Calculated properties

* AlAs in F-43m, recoiling Al atom, bonded to 4 As, 144-atom cell at 0 K, kicked about 3° off [100], 53° from pointing at a bonded neighbour, on a line that passes 1.8 Å from the As atom 4.3 Å ahead: r²SCAN molecular dynamics greatest kinetic energy of any other atom (after a recoil of 20.6 eV) 6.0 eV, greatest kinetic energy of any other atom (after a recoil of 22.6 eV) 7.9 eV, greatest kinetic energy of any other atom (after a recoil of 24.8 eV) 10.5 eV
* aluminium oxide (Al2O3), PKA on the Al sublattice, corundum structure, PKA coordinated by 6 O, 190-atom supercell, T = 0 K, recoil direction about 3° from [0001] and 46° from the direction to a bonded neighbor, impact parameter 0.1 Å with the Al atom 2.6 Å ahead: r²SCAN molecular dynamics greatest kinetic energy of any other atom (after a recoil of 39.1 eV) 25.2 eV
* aluminium antimonide (AlSb) in F-43m, #216, PKA on the Al sublattice, PKA bonded to 4 Sb, 144-atom supercell, 0 K, recoil along [0.34 0.92 -1], 49° from the direction to a bonded neighbor, impact parameter 1.1 Å relative to the Al atom 4.2 Å ahead: r²SCAN molecular dynamics greatest kinetic energy of any other atom (after a recoil of 6.91 eV) 0.4 eV, greatest kinetic energy of any other atom (after a recoil of 7.57 eV) 0.3 eV, greatest kinetic energy of any other atom (after a recoil of 8.29 eV) 0.4 eV
* BN, recoiling B atom, hexagonal BN structure, bonded to 3 N, 192-atom cell at 0 K, at r2SCAN+rVV10's lattice, kicked along [-1 0.31 0.69 0.57], 47° from pointing at a bonded neighbour, on a line that passes 0.8 Å from the N atom 4.0 Å ahead: r²SCAN molecular dynamics greatest kinetic energy of any other atom (after a recoil of 11.9 eV) 1.4 eV, greatest kinetic energy of any other atom (after a recoil of 14.3 eV) 1.6 eV, greatest kinetic energy of any other atom (after a recoil of 17.2 eV) 1.7 eV, greatest kinetic energy of any other atom (after a recoil of 20.6 eV) 2.6 eV, greatest kinetic energy of any other atom (after a recoil of 22.6 eV) 1.7 eV, greatest kinetic energy of any other atom (after a recoil of 24.8 eV) 1.7 eV